With r2SCAN shifted to the HSE06 gap, we obtain for SrBiCuS3 [Cmcm] a refractive index along the a axis at 589 nm of 3.10, a refractive index at 589 nm for light polarized along b of 2.94 and a nc(589 nm) of 3.26.

Calculations on Tl2ZnMnBr6 [I4] with r2SCAN+U+rVV10 shifted to the HSE06 gap yield a real part of the refractive index at 589 nm with the electric field perpendicular to c of 2.22 and a nc(589 nm) of 2.18.

Calculations on Ba3AgTa2O9 [C2/m] with r2SCAN shifted to the HSE06 gap yield a refractive index at 589 nm at 32° to the c axis of 2.72, a refractive index at 589 nm for light polarized along b of 2.85 and a refractive index for 589 nm light polarised at an angle of 34° to the a-axis of 3.21.

With r2SCAN+rVV10 shifted to the HSE06 gap, we obtain for C20H20AgF6N4Sb [I-4] a real part of the refractive index at 589 nm with the electric field perpendicular to c of 1.69 and a nc(589 nm) of 1.67.

Calculations on C5H5N3OS [P21/c] with r2SCAN+rVV10 shifted to the HSE06 gap yield a refractive index for 589 nm light polarised at an angle of 39° to the a-axis of 1.54, a refractive index at 589 nm for light polarized along b of 1.89 and a refractive index at 589 nm at 34° to the c axis of 2.00.

With r2SCAN+rVV10 shifted to the HSE06 gap, we obtain for BiGaAl2S6 [C2/c] a RI at 589 nm (almost normal to the bc plane) of 2.48, a refractive index at 589 nm for light polarized along b of 2.58 and a refractive index at 589 nm at 8° to the c axis of 2.67.

With r2SCAN shifted to the HSE06 gap, we obtain for Ca3CeNp2N6 [C2/m] a refractive index at 589 nm at 36° to the c axis of 2.65, a refractive index for 589 nm light polarised at an angle of 24° to the a-axis of 2.56 and a refractive index at 589 nm for light polarized along b of 2.82.

With r2SCAN shifted to the HSE06 gap, we obtain for GaSnF4 [C2/m] a refractive index for 589 nm light polarised at an angle of 6° to the a-axis of 1.77, a refractive index at 589 nm for light polarized along b of 1.79 and a n (λ = 589 nm, E nearly ⊥ ab) of 1.84.